| compound | symmetry | case | theory | calculated band gap [eV] | lab value |
|---|---|---|---|---|---|
| CoFBr | P21/m | fixed CoFCl cell | HSE06 | 3.1 | - |
| B1 magnesium selenide | - | P = 6 GPa | PBE0 | 3.5 | MgSe (zincblende, F-43m) at ambient pressure: band gap 4.0 eV |
| RbScTe2 | R-3m | under uniaxial strain of +1% in the [1-100] direction | LDA | 0.6 | - |
| Na2SrO2 | P-3m1 | - | B3PW91 | 4.6 | - |
| NaBC | P63/mmc | +1.5% (0001) biaxial strain | PBEsol | 1.0 | - |
| MgCu2Se2 | P-3m1 | - | GW (G0W0@HSE06) | 1.4 | - |
| NbCo2Cu | Immm | - | HSE06 | 0.0 | - |
| aurous sulfide (Au2S) | Pn-3m | - | PBEsol | 2.0 | - |
| chalcopyrite copper indium diselenide | - | - | r2SCAN0 | 1.8 | band gap 1.02 eV (chalcopyrite) |
| CaPb2WO6 | C2/m | - | HSE06 | 3.0 | - |
| In2Al2As3Sb | Pmm2 | - | PBEsol | 0.3 | - |
| Al5N2PAs2 | Cm | - | PBEsol | 0.5 | - |
| L12 Pt3In | - | - | r2SCAN+D3(BJ) | 0.0 | band gap 0 eV (Cu3Au type, a metal, no gap) |
| PdNiB2 | Pmn21 | - | HSE06 | 0.0 | - |
| Ga4CO4 | I-4 | +1.5% strain along the [110] axis, no transverse cell relaxation | B1WC | 3.3 | - |
| Pb4CdSe5 | I4/m | - | r²SCAN | 0.9 | - |
| AlOCl | Pmmn | - | LDA | 5.6 | - |
| CsBeAs | P-6m2 | - | MS2 | 1.1 | - |
| HgBe4S5 | I-4m2 | -3% strain along the [110] axis, no transverse cell relaxation | PBEsol | 2.1 | - |
| Ba2InO3Br | P4/nmm | (001) biaxial strain, ε_∥ = +2%, ε_⊥ = 0 | HSE06 | 3.1 | - |
| LuTlS2 | R-3m | - | PBE0@PBE | 2.3 | - |
| CaAl2Te4 | P4/nbm | -1% (001) biaxial strain | TASK | 2.5 | - |
| MgZrTeO6 | P312 | +3% (11-20) biaxial strain | HSE06 | 4.3 | - |
| hafnium titanate (HfTiO4) | I41md | under uniaxial strain of +3.6% in the [001] direction | DD-PBE0+SOC | 4.0 | HfTiO4 (orthorhombic, Pbcn): optical gap 3.42 eV (film, annealed, indirect allowed transition, XPS Hf:Ti 0.38:0.62, optical absorption) |